First-principles data

HSE06 (partly with r2SCAN force constants) + T-matrix and Boltzmann transport predicts that a phosphorus-on-beryllium substitution in wurtzite beryllium monoxide (defect charge +1, concentration 1e20 cm⁻³, carrier-phonon scattering not included) (remark: the same calculation in r2SCAN missed its lab check on dopants that give free carriers; the defect's scattering is probably a little low; from a small supercell, whose images affect the defect strongly) has a ⟨τph-def⁻¹⟩ at 3 THz of 430 ns⁻¹, a ⟨τph-def⁻¹⟩ at 4 THz of 260 ns⁻¹, a ⟨τph-def⁻¹⟩ at 6 THz of 90 ns⁻¹, a ⟨τph-def⁻¹⟩ at 8 THz of 120 ns⁻¹, a ⟨τph-def⁻¹⟩ at 12 THz of 160 ns⁻¹ and a ⟨τph-def⁻¹⟩ at 16 THz of 190 ns⁻¹. r2SCAN + T-matrix and Boltzmann transport gives Hf on Ga's site in zinc-blende GaAs (space group F-43m) (neutral, 1 unpaired electron, 1e20 defects/cm³) (remark: this method missed its lab check; leaves out scattering by the defect's spin or reorientation; the force constants are rough; sensitive to a small gap between the defect's levels) a ⟨τph-def⁻¹⟩ at 0.5 THz of 0.15 ns⁻¹, a ⟨τph-def⁻¹⟩ at 1 THz of 3.1 ns⁻¹, a ⟨τph-def⁻¹⟩ at 1.5 THz of 90 ns⁻¹, a ⟨τph-def⁻¹⟩ at 2 THz of 84 ns⁻¹, a ⟨τph-def⁻¹⟩ at 3 THz of 55 ns⁻¹ and a ⟨τph-def⁻¹⟩ at 4 THz of 9.0 ns⁻¹. HSE06 (partly with r2SCAN force constants) + T-matrix and Boltzmann transport gives a germanium-on-arsenic substitution in zinc-blende aluminium arsenide (q = +1, S = 2/2, without phonon–carrier scattering, n_def = 1×10²⁰ cm⁻³) (remark: the same calculation in r2SCAN missed its lab check on dopants that give free carriers; the defect's scattering is probably a little low; leaves out scattering by the defect's spin or reorientation; rough, as its electronic state depends on the k-points) a ⟨τph-def⁻¹⟩ at 0.5 THz of 0.078 ns⁻¹, a ⟨τph-def⁻¹⟩ at 1 THz of 1.8 ns⁻¹, a ⟨τph-def⁻¹⟩ at 1.5 THz of 17 ns⁻¹, a ⟨τph-def⁻¹⟩ at 2 THz of 110 ns⁻¹, a ⟨τph-def⁻¹⟩ at 3 THz of 85 ns⁻¹ and a ⟨τph-def⁻¹⟩ at 4 THz of 82 ns⁻¹. HSE06 (partly with r2SCAN force constants) + T-matrix and Boltzmann transport gives a cerium-on-zinc substitution in zincite (zinc monoxide) (defect charge +2, concentration 1e20 cm⁻³, carrier-phonon scattering not included) (remark: the same calculation in r2SCAN missed its lab check on dopants that give free carriers; the defect's scattering is probably a little low; the longest shear waves are probably too slow) a ⟨τph-def⁻¹⟩ at 0.5 THz of 0.80 ns⁻¹ and a ⟨τph-def⁻¹⟩ at 1 THz of 19 ns⁻¹.